{"formula": "baddeleyite (zirconium(IV) oxide)", "case": "oxygen-titanium pair (O_i–Ti_Zr), charge -1, spin 1/2, about C1 symmetry, nucleus: O with 3 Zr at 2.06 to 2.12 Å, 4.46 Å from the atom with the most spin", "xc": "HSE06", "remark": "this charge is never the stable one", "principal component of A(¹⁷O) with the smallest absolute value [MHz]": -2.06, "intermediate-magnitude principal value of the ¹⁷O hyperfine tensor [MHz]": -2.22, "oxygen-17 hyperfine interaction tensor eigenvalue farthest from zero [MHz]": -11.5, "core spin-polarisation contribution to A_iso(¹⁷O) [MHz]": 2.49}